V_O defect in the vicinity of the polar-face 4H-SiC/nitrided SiO<sub>2</sub> interface, d = 3.4 Å into a-SiO<sub>2</sub> from interface #2, 4H-SiC(000-1) (C face)/SiO<sub>2</sub> (nitrided), site CN = 2 (to Si) by DFT-HSE06 (remark: one site in one model; shallow levels aren't counted) → q (stable for all E<sub>F</sub> in the 4H-SiC gap) 0.00 e